Mo0.5W0.5Te2/HfNBr vdW heterojunction by r2SCAN+rVV10 with HSE06 band edges (remark: this method failed a lab check: barrier for holes) → VBO (HfNBr − Mo0.5W0.5Te2) -2.14 eV
cubic TiW (111) [bcc (111)]/hexagonal Ru (0001) interface by r2SCAN+rVV10 → interface separation energy 5.23 J m-2, shortest interfacial contact distance 2.49 Å, V_CPD -0.659 eV
tetragonal Mo2B (001)/cubic NiAl (110) interface by r2SCAN+rVV10 → interface separation energy 4.14 J m-2, shortest interfacial contact distance 2.49 Å, V_CPD 0.0252 eV
interface between Sc3In and a-Al2O3 by r2SCAN with HSE06 band edges (remark: a learned potential made the glass; doubtful) → Schottky barrier to the valence band 4.91 eV